At the r²SCAN+rVV10 level, a surface O atom (bonded to Ir, and to Ti of the adsorbate; 0.7 Å above the adsorbate-free surface's top heavy atom) beside intact adsorbed Ti(OMe)4 on (111) surface of iridium with 25% of its fcc hollows occupied by oxygen in a 2×2 superstructure (coverage = 0.98/nm2) (remark: a bond of the surface opens) shows a length of the O–Ir bond of 2.00 Å and a substrate–adsorbate bond distance d(O–Ti) of 1.76 Å.